DFT results

Pd₄Te in Fdd2 by mBEEF (remark: doubtful: it includes the strain energy of another functional's geometry) → formation energy from the elements -0.27 eV atom⁻¹
Ti3VCo4 in P4/mmm by GGA-PBEsol → formation energy from the elements -0.32 eV atom⁻¹
ZrCu2Sn in P63/mmc by r²SCAN → formation energy from the elements -0.31 eV atom⁻¹
Hf₁₂Te₃S in P1 by SevenNet-l3i5 (machine-learned potential) → formation energy from the elements -0.49 eV atom⁻¹
MgCd3S2Te2 in Cm by SCAN+rVV10 (remark: doubtful: it includes the strain energy of another functional's geometry) → formation energy from the elements -0.78 eV atom⁻¹
BaPt₄In₆ in I-42m by r2SCAN+SOC → formation energy from the elements -0.65 eV atom⁻¹
Ca₂Pt₂In in C2/c by r2SCAN+SOC (remark: doubtful: it includes the strain energy of another functional's geometry) → formation energy from the elements -0.95 eV atom⁻¹
Ti₄CrAlC₂ in P-6m2 by HSE (remark: doubtful: it includes the strain energy of another functional's geometry) → formation energy from the elements -0.58 eV atom⁻¹